Calculated properties

| Crystal | Theory | Remark | Result |
|---|---|---|---|
| Au (001) in contact with NaCl (001) | r2SCAN+rVV10 | this method failed a lab check: a work of adhesion's change between two substrates | work of separation (WoS) 0.440 J/m^2; work of adhesion Wad (at most 2γ_metal) 0.444 J/m^2; wetting angle θ 133 degrees |
| Zr (0001)/PdSi (111) junction, lattice match 2 | r2SCAN+rVV10 | - | work of interfacial separation 3.92 J/m^2; shortest film–substrate distance 2.64 Å; ΔΦ (Zr relative to PdSi) -0.440 eV |
| CaHBr (001)/Zn2SnO4 (001) [spinel (100)] junction | r2SCAN+rVV10 | - | work of interfacial separation 0.368 J/m^2; shortest film–substrate distance 2.63 Å; interface dipole potential -0.595 eV |
| Pd (110)/ZnSnAs2 (110) junction | r2SCAN+rVV10 | this method failed a lab check: work of separation | work of interfacial separation 3.02 J/m^2 |
| AlN (10-10)/CsF (100) junction | r2SCAN+rVV10 | - | work of interfacial separation 1.04 J/m^2; shortest film–substrate distance 1.76 Å; interface dipole potential 3.23 eV |
| IrGe4 (10-10)/Nb3Te (111) junction | r2SCAN+rVV10 | - | work of interfacial separation 3.52 J/m^2; shortest film–substrate distance 2.57 Å; ΔΦ (IrGe4 relative to Nb3Te) 0.929 eV |
| PtSi (101)/HfGeTe4 (010) junction | r2SCAN+rVV10 | this method failed a lab check: work of separation | work of interfacial separation 0.695 J/m^2 |
| Cs2S (100)/ZnGeP2 (100) junction | r2SCAN+rVV10 | - | work of interfacial separation 0.875 J/m^2; shortest film–substrate distance 2.35 Å; interface dipole potential -3.41 eV |
| AlB2 (0001)/Pd2B (010) junction | r2SCAN+rVV10 | - | work of interfacial separation 2.88 J/m^2; shortest film–substrate distance 2.21 Å; ΔΦ (AlB2 relative to Pd2B) -0.261 eV |
| YNiBi (110)/LaTaO4 (001) junction | r2SCAN+rVV10 | - | work of interfacial separation 1.14 J/m^2; shortest film–substrate distance 2.18 Å; interface dipole potential 0.976 eV |
| Fm-3m PbTe(100) on P21/c La2SiO5(010) | r2SCAN+rVV10 | - | work of interfacial separation 0.537 J/m^2; shortest film–substrate distance 2.29 Å; interface dipole potential 0.375 eV |
| P-421m BaSe3(100) on Fm-3m SrS(100) | r2SCAN+rVV10 | - | work of interfacial separation 0.398 J/m^2; shortest film–substrate distance 3.02 Å; interface dipole potential 0.860 eV |